ZnPbTe$_2$ (No. 166) by SevenNet-l3i5 (machine-learned potential) → lowest zone-centre optic mode frequency (negative when imaginary) -59.61 cm-1
TiSi$_3$Ge$_4$ (No. 215) by GFN1-xTB (tight binding) → compression modulus 67 GPa
SnSi$_3$C$_2$Ge$_2$ (No. 156) by rev-vdW-DF2 → formation energy per atom 0.24 eV/atom
hexagonal InN, [0001] axis strained uniaxially by +1.6% by GFN1-xTB (tight binding) → strain energy 1.367 meV/atom, applied uniaxial stress (σ > 0 for tension) 1.570 GPa
IrSrBa$_2$O$_6$ (No. 225), ε = -3% along [001], all other strain components zero by DFT-r2SCAN (remark: not the ground state) → largest on-site spin moment 1.646 μ_B
Fe$_4$MnTa (No. 186) by DFT-PBE (remark: doubtful: it includes the strain energy of another functional's geometry) → formation energy per atom -0.08 eV/atom
SbGa$_2$AlN$_4$ (No. 6) by DFT-PBEsol → density ρ 5.751 g/cm^3, avg. NN distance r$_{NN}$ 1.945 angstrom, lattice parameter along the a axis 5.485 angstrom, lattice parameter b 3.177 angstrom, unit-cell edge length c 5.721 angstrom, ∠(a, c) of the conventional cell 94.43 °
NbHf$_2$Sc (No. 25), biaxial ε$_∥$ = +1.5%, (001) plane by DFT-PBE → calculated band gap E$_g$ 0.00 eV
PbSi$_5$N$_8$ (No. 82) by PET-OMat-S (machine-learned potential) → lowest zone-centre optic mode frequency (negative when imaginary) 126.0 cm-1
In3Al2P5 (Imm2) by DFT-PBE → electron effective mass 0.13 m_0
CoFeVGe (No. 216), ε = -2.25% along [111], all other strain components zero by LAK → density of states N(E) averaged over approximately E$_F$ ± 0.2 eV 0.225 states/eV per atom, mean carrier speed at the Fermi energy 2.015 10⁵ m/s, DOS spin polarization near E$_F$ 62.90 %, largest on-site spin moment 1.396 μ_B
AlGa$_5$As$_6$ (No. 8), biaxial ε$_∥$ = -0.5%, (001) plane by DFT-PBE → electron effective mass 0.03 m_0